HfRh5Zn4 in P4/mmm was studied in r²SCAN, where its absorptive part of the interband relative permittivity at 0.5 eV equals 53, its absorptive part of the interband relative permittivity at 0.75 eV equals 36, its absorptive part of the interband relative permittivity at 1 eV equals 23, its absorptive part of the interband relative permittivity at 1.25 eV equals 19, its absorptive part of the interband relative permittivity at 1.5 eV equals 19 and its absorptive part of the interband relative permittivity at 2 eV equals 16.
Within r2SCAN+rVV10 shifted to the HSE06 gap, NH₄PO₂F₂ in Pnma, #62 is found to have a refractive index along the a axis at 589 nm of 1.45, a nb(589 nm) of 1.50 and a refractive index nc at 589 nm of 1.46.